Calculated properties

Within HSE06, Na3ZrF7 [Cm] is found to have a calculated least direct gap of 8.67 eV and a calculated band gap with spin-orbit coupling of 8.59 eV.
orthorhombic Ca₅Ga₆ [Cmmm, #65] was studied in r2SCAN, where its plasma frequency equals 3.37 eV, its rms Fermi velocity equals 4.42 ×10⁵ m/s, its resistivity times mean free path equals 20.9 ×10⁻¹⁶ Ω m², its lowest plasma frequency equals 1.93 eV, its highest plasma frequency equals 4.41 eV and its resistivity times mean free path along best axis equals 13.3 ×10⁻¹⁶ Ω m².